Calculated properties

* reaction Ni(dmap)* → Ni* + dmap* on Ni/Si-terminated NiSi(111) precovered with 10.4 O per nm², 1.16 nm² cell, dmap: 1-dimethylamino-2-propoxide: RPBE//rev-vdW-DF2 (remark: the layer has a lower arrangement that the search missed; the surface itself rearranges; the layer rearranges into a lower form than its reference; the search may have missed a lower arrangement of the layer; may include a further rebuilding of the surface; the clean surface was searched harder than the layer; only an estimate, as no saddle converged) change in transition-state energy from the clean surface, with both energies relative to the gas -0.29 eV
* splitting of an adsorbed O2 molecule into 2 O adatoms on O-precovered Rh(211), initial O coverage 7.5 nm⁻², A = 1.07 nm²: harmonic transition-state theory on RPBE//rev-vdW-DF2 (remark: the layer rearranges into a higher form than its reference, and a lower one may exist; any barrier to entering the layer is left out; no saddle, as the path falls straight to the products) common logarithm of the reaction probability per surface collision from the gas phase at 300 °C, layer blocking not included -2.1
* O atom transfer from adsorbed MoOBr4 to the Si-terminated Mo5Si3(110) surface, leaving MoBr4*: harmonic transition-state theory on r2SCAN+rVV10//rev-vdW-DF2 (remark: the same calculation in rev-vdW-DF2 missed its lab check on barriers; the barrier may be far too high, as the path may not begin at the reactant's lowest pose) log10 of the forward rate constant in s⁻¹ at 200 °C 6.3, log10 of the forward rate constant in s⁻¹ at 300 °C 7.5, log10 of the forward rate constant in s⁻¹ at 400 °C 8.3, common logarithm of the rate constant of the back reaction in s⁻¹ per site, at 300 °C and unit coverages 4.1, log₁₀ of the surface reaction probability per collision from the gas phase at 300 °C 0.0
* Mo(110), with half a layer of O in threefold hollows (2×1), O atom (in C4H9O; bonded to C, and to 2 Mo of the surface) of reacted Hf(OtBu)4 (split into C12H27HfO3 (on O) and C4H9O (on Mo)), coverage 0.55 per nm²: RPBE ΔSCF on r2SCAN+rVV10 geometries (remark: its lab check passed, but had no case like this; other products may be lower) O 1s BE (vs. EF, one-point calibration to experiment) 530.80 eV
* reaction Ti(CH3)Cl3(g) + 2/3 Si3H8(g) → TiSi2(s) + 2/3 H2(g) + CH4(g) + 3 HCl(g): optB88-vdW//rev-vdW-DF2 (remark: this method missed its lab check, putting depositions too far uphill) ΔE_rxn (electronic) 1.35 eV, Gibbs free energy of reaction at 200 °C and 1 bar partial pressure of each gas -0.06 eV, Gibbs free energy of reaction at 300 °C and 1 bar partial pressure of each gas -0.35 eV, Gibbs free energy of reaction at 400 °C and 1 bar partial pressure of each gas -0.64 eV
* amorphous In-Ga-Zn oxide (In:Ga:Zn = 2:1:3), Zn atom (bonded to 4 O; 3.07 Å from the defect) at an O vacancy holding one H (charge -1; as H on metal; the missing O was bonded to 2 In, 1 Ga and 1 Zn; nearest metals In at 2.0 Å, In at 2.2 Å, Zn at 2.5 Å, Ga at 3.0 Å and Zn at 3.1 Å): LAK on r2SCAN geometries (remark: such values missed their lab check; a learned potential made the glass; metals trap two of the electrons, and in HSE06 such forms are almost never as stable as charge +1) ⁶⁷Zn NQCC (C_Q) -16.9 MHz
* gaseous Ca(allyl), name: (allyl)calcium: binary-encounter-Bethe (BEB) theory on G0W0 levels//ωB97X-D3(BJ) (remark: not checked against measurements) total ionisation cross section σ_ion for 50 eV electrons 13.4 Å², total ionisation cross section σ_ion for 70 eV electrons 13.1 Å², total ionisation cross section σ_ion for 100 eV electrons 12.0 Å², total ionisation cross section σ_ion for 200 eV electrons 8.86 Å², total ionisation cross section σ_ion for 500 eV electrons 4.94 Å², total ionisation cross section σ_ion for 1000 eV electrons 2.93 Å²
* ZrO2 in the monoclinic P21/c phase, La substituting on 3.12% of cation sites and H on 1.56% of anion sites, fully relaxed, single Zr31LaO63H SQS: HSE06 on r2SCAN+rVV10 geometries (remark: not checked against measurements) calculated VBM–CBM gap (counting any defect levels) 5.25 eV
* CH3CH(CH2)CH3* → CH3C(CH2)CH3* + H* step on the (001) face of Al/Cu-terminated η2-CuAl, indexed with b < c < a: harmonic transition-state theory on r2SCAN+rVV10//rev-vdW-DF2 (remark: the same calculation in rev-vdW-DF2 missed its lab check on barriers; the barrier may be too low, as DFT didn't follow the whole path) log10 of the forward rate constant in s⁻¹ at 200 °C 3.2, log10 of the forward rate constant in s⁻¹ at 300 °C 5.0, log10 of the forward rate constant in s⁻¹ at 400 °C 6.2, common logarithm of the rate constant of the back reaction in s⁻¹ per site, at 300 °C and unit coverages 8.0
* HfSiO4 [I41/amd], Fe on Hf's site, charge +1, spin 7/2, about C1 symmetry, nucleus: Si with 4 O at 1.60 to 1.66 Å, 3.32 Å from the atom with the most spin: DFT-HSE06 (remark: the isotropic part lacks core polarization) smallest-magnitude principal value of the ²⁹Si hyperfine tensor 4.96 MHz, ²⁹Si A-tensor principal component of second-largest magnitude 5.72 MHz, largest-magnitude principal value of the ²⁹Si hyperfine tensor 6.11 MHz
* the aqueous cleavage of the Si-Si bond of Si(OH)3-Si(SiH3)2GeH3 (a cluster model of SiGe) by OH⁻, 3 further explicit waters, etchant at 1 mol/L, associative path: ωB97M-V/C-PCM//B3LYP-D4 (remark: this method missed its lab check) relative Gibbs energy of the pre-reactive complex (25 °C, separated reactants as zero) -21.0 kJ/mol, Gibbs free energy of the first transition state (Si-O bond formation and H transfer) relative to the separated reactants at 25 °C 30.2 kJ/mol, Gibbs energy change from the separated reactants to the first intermediate (adduct) at 25 °C 7.8 kJ/mol, relative Gibbs energy ΔG of INT2 (bond cleaved, incoming group bound to the central atom, 25 °C, separated reactants as zero) -69.2 kJ/mol, ΔG‡ for H transfer via TS3 measured from the separated reactants at 25 °C -38.4 kJ/mol, G_rel of the product complex (25 °C, reference: infinitely separated reactants) -101.0 kJ/mol
* amorphous In-Ga-Zn-O (In:Ga:Zn = 10:1:1), O atom (neighbours In at 2.07 Å (which has 4 O), In at 2.14 Å (5 O), In at 2.17 Å (5 O); 2.42 Å from the defect) at an O vacancy (charge 0; the missing O was bonded to 4 In; nearest metals In at 1.8 Å, In at 2.0 Å, In at 2.4 Å, In at 2.7 Å and In at 3.9 Å): LAK ΔSCF on r2SCAN geometries (remark: not checked against measurements; a learned potential made the glass) O 1s chemical shift in binding energy, referenced to the average of all O sites in the defect-free film 0.07 eV
* amorphous Si3N4 with 4.3 NH2 and 4.3 NH per nm², band of the symmetric N-H stretch of weakly hydrogen-bonded NH2 bonded to Si (one mode per cell) at the reacting site before the step N-H* + SiMe3(NMe2) → N-SiMe3* + HNMe2, 1.2 nm² cell: DFT-PBEsol (remark: not checked against measurements; one small patch, and a learned potential made the glass) per-cell infrared absorption intensity for light polarized normal to the surface 5.1 km/mol
* bixbyite O3Y2, interstitial Ti diffusion, path: the lowest for long-range travel, charge +2: DFT-PBEsol (remark: the supercell may bias an open shell's anisotropy; not checked against measurements) lowest slope of migration energy vs. tensile biaxial strain in the (001) plane among hop orientations -101 meV/%, rate of change of the diffusion barrier with equibiaxial tensile strain in the (001) plane, highest value over orientations 18 meV/%, minimum strain derivative of the migration barrier over orientations, uniaxial stress along [110] (tensile strain positive) -97 meV/%, (∂Em/∂ε)_max over orientations, uniaxial stress along [110], tension positive 65 meV/%
* amorphous In-Zn-O with In:Zn = 5:1, O atom (neighbours In at 2.18 Å (which has 6 O), In at 2.25 Å (6 O), In at 2.25 Å (7 O), In at 2.28 Å (6 O)), quenched sample no. 6, free of defects, convolved with a 1 eV broadening function, energies calibrated on the observed peak of ZnO: r2SCAN with a full core hole (remark: not checked against measurements; a learned potential made the glass) O K-edge XAS peak cross-section (1st of 3 peaks) 1.38 Mb, O K-edge XAS peak cross-section (peak 2 of 3) 0.63 Mb, σ_abs at the 3rd of 3 O K-edge peaks 0.51 Mb
* interstitial Si near the interface of Si4O5N2 on Si(001), 1.6 Å into the Si from interface 1, bonded to 1 N + 1 O + 1 Si at charge +2, bonded to 2 Si at charge -1, Fermi level at the VBM of Si, against Si: HISS (remark: one site in one model; its depth differs with its charge; not checked against measurements) E_form(q = +2) 2.23 eV, E_form(q = -1) 4.50 eV
* an O vacancy near the interface of orthorhombic Hf0.5Zr0.5O2(100) on amorphous Al2O3, 0.1 Å into the orthorhombic Hf0.5Zr0.5O2 from interface 2, total charge +1, reaction: H in the O vacancy → the vacancy + H on a nearby anion: DFT-r2SCAN (remark: one path at one site in one model; the reactants have a lower arrangement; the products have a lower arrangement; not checked against measurements) ΔE_rxn 2.69 eV
* single Ni atom adsorbed on Ag(111) at a biaxial strain of −1.5%: transition-state theory on PBEsol with r2SCAN+rVV10's prefactor (remark: not checked against measurements; only a scale, as the barrier is under 3 kT) single-path hopping rate in the most favourable direction at 25 °C 1.5e+11 s⁻¹, single-path hopping rate in the most favourable direction at 100 °C 2.5e+11 s⁻¹, single-path hopping rate in the most favourable direction at 250 °C 4.5e+11 s⁻¹, single-path hopping rate in the most favourable direction at 400 °C 6.4e+11 s⁻¹
* amorphous In-Zn-O with In:Zn = 1:2, O atom (bonded to 4 Zn at 1.95 to 2.02 Å), pristine structure from quench run 3: DFT-r2SCAN (remark: such values missed their lab check; a learned potential made the glass) ¹⁷O quadrupole coupling constant (C_Q) 2.59 MHz, asymmetry parameter η of the electric field gradient tensor 0.74
* cleavage by aqueous F⁻ of the Si-N bond of SiF2-NH in the ring SiF2NH(SiH2NH)3, a cluster model for silicon nitride, 3 additional explicit H₂O, etchant at 1 mol L⁻¹, associative reaction path: PBE0-D3(BJ)/SMD//B3LYP-D4 (remark: this method missed its lab check; the change with temperature is unreliable; ωB97M-V's Si-N barriers are far below those from measured etch rates) per-bond log10 TST rate (rate in s⁻¹) for 1 M etchant at T = 80 °C 1.6
* heavily Be-doped 4H-SiC (P6_3mc) with 2.78% substitution on the C sublattice (1.3×10²¹ cm⁻³), ordered neutral k-site dopants, 4 Si neighbors, undoped-host lattice (r2SCAN), site sym. 3m, w/o SOC: TASK on r2SCAN geometries (remark: not checked against measurements; another form is close in energy, and other methods may prefer it; the valence band edge is ill-defined) calculated centroid of the second-lowest minority-spin impurity band in the band gap, measured from the valence band maximum 1.41 eV, calculated onset of the second-lowest minority-spin impurity band within the bandgap above E_VBM 1.05 eV, calculated second-lowest minority-spin in-gap impurity band, top above E_VBM 2.12 eV, occupation fraction of the 2nd-lowest minority-spin gap-state band 9 %, share of the second-lowest minority-spin impurity band in the gap residing on Be 25 %, fraction of the second-lowest minority-spin in-gap impurity band localized on the neighbors of Be 35 %
* F-43m ZnTe host with copper incorporated at 3.12% of the zinc lattice positions (5.6×10²⁰ cm⁻³), periodically repeated neutral impurity, at the pure host's r2SCAN+rVV10 lattice constants, SOC not included: TASK on r2SCAN geometries (remark: not checked against measurements) average energy of the majority-spin Cu d-derived valence-band level, referenced to the valence band maximum -0.47 eV, bottom of the majority-spin Cu d level in the valence band (above the valence band edge) -0.71 eV, top of the Cu d level in the VB, majority spin, relative to the VBM -0.26 eV, Cu d level filling (majority spin, valence band) 100 %, share on Cu of the majority-spin Cu d level in the valence band 31 %
* lone H atom on freestanding monolayer h-BN hosting a 21.8° tilt boundary of 5–7 rings with homonuclear B–B bonds, lower-side approach, landing configuration, relaxed defect asymmetric between its two faces, one called upper: RPBE-D3(0) on r2SCAN+rVV10 geometries net spin moment 1 μB
* Sc,V-codoped polar orthorhombic HfO2 (Pca2₁) with 9.38% Sc and 9.38% V on the cation sites, stress-free, single Hf26Sc3V3O64 special quasirandom structure, lowest-barrier path found without constraints for polarization reversal in 32 formula units: HSE06 on r2SCAN+rVV10 geometries (remark: not checked against measurements) energy barrier for polarization reversal 16.2 meV per formula unit
* monoclinic Ga2O3, Ti–Li defect pair (TiGa–LiGa), charge +1, spin 1, on the Ga site with 4 O at a mean 1.84 Å and the Ga site with 6 O at a mean 2.00 Å, about C1 symmetry, nucleus: O with 3 Ga at 1.85 to 2.01 Å, 2.48 Å from the atom with the most spin: DFT-HSE06 ¹⁷O principal hyperfine coupling constant (smallest in magnitude) -5.68 MHz, ¹⁷O principal hyperfine coupling constant (middle by magnitude) -5.80 MHz, ¹⁷O HFC principal value Aii (greatest in magnitude) -42.5 MHz, core correction A1c to the ¹⁷O Fermi-contact hyperfine coupling 10.3 MHz
* F interstitial in an amorphous In-Zn mixed oxide (In:Zn = 2:1 by moles of metal), mean over 5 sites with 1 In + 2 Zn around the defect's anion: DFT-HSE06 (remark: a learned potential made the glass; not checked against measurements; a lower hop is often missed; one hop doesn't show how mobile it is) lowest barrier to a single site-to-site hop of F, q = -1 0.92 eV
* complex of one oxygen vacancy and 2 fluorine atoms near the interface of orthorhombic-phase Hf0.5Zr0.5O2(100) on amorphous SiO2, within non-crystalline SiO2, 5.7 Å from interface no. 1: DFT-r2SCAN (remark: one site in one model; includes a wider rearrangement of the stack; not checked against measurements) binding energy (positive if bound) relative to 2 free F atoms (Fermi level at the VBM of orthorhombic Hf0.5Zr0.5O2) 6.96 eV, binding energy (positive if bound) relative to 2 free F atoms (Fermi level at mid-gap of orthorhombic Hf0.5Zr0.5O2) 11.41 eV
* amorphous In-Ga oxide (In:Ga = 1:1), O atom (bonded to 3 In and 1 Ga at 2.08 to 2.26 Å), defect-free, quenched sample 6: HSE06 on r2SCAN geometries (remark: such values missed their lab check; a learned potential made the glass) ¹⁷O quadrupole coupling constant (C_Q) -2.64 MHz
* aqueous Ga-N scission with HF2⁻ as the etching species (GaF2(H2O)-NHGa(OH)2(H2O) cluster for GaN), 3 additional explicit water molecules, 1 M etchant, pathway in which the metal first binds the incoming group: ωB97M-V/C-PCM//B3LYP-D4 (remark: this method missed its lab check; no saddle was found, so a constrained structure stands in for it; includes the metal's uptake of water; the metal may hold too few waters; forms with a further bridge, which can be much lower, were left out) Gibbs free energy change from the isolated reactants to transition state 3 (gallium–nitrogen bond scission) at 25 °C 0.9 kJ/mol
* NNb2 [#162], Nb-site Cr (CrNb): optB86b-vdW on r2SCAN geometries (remark: not checked against measurements) solution energy of Cr relative to bulk Cr and bulk Nb 1.51 eV
* GaAlAs2 (P-4m2) doped with cadmium to 3.4×10²⁰ cm⁻³ (3.12% of the aluminum sites), atomically ordered alloy, neutral dopants on a regular lattice, r2SCAN cell of the dopant-free crystal, SOC off: DFT-r2SCAN (remark: not checked against measurements) E_VBM − EF 0.111 eV, height of the conduction-band minimum (CBM) above the Fermi energy 1.482 eV
* O vacancy near the SiO2/strained-Si0.75Ge0.25(001) interface, strain set by Si, at a depth of 0.4 Å in amorphous SiO2 from interface 1, 2-fold coordinated by Si: DFT-HSE06 (remark: one site in one model; one charge is only metastable; this method missed its lab check) thermodynamic charge-state transition energy (+2/0) measured from the valence band top of amorphous SiO2 2.38 eV, CTL (+2/0) depth below the a-SiO2 CBM 5.10 eV, (+1/0) charge transition level above the VBM of Si0.75Ge0.25 -2.76 eV, EC − Et (+1/0, Si0.75Ge0.25) 3.68 eV, thermodynamic charge-state transition energy (+1/0) measured from the valence band top of amorphous SiO2 1.01 eV, CTL (+1/0) depth below the a-SiO2 CBM 6.46 eV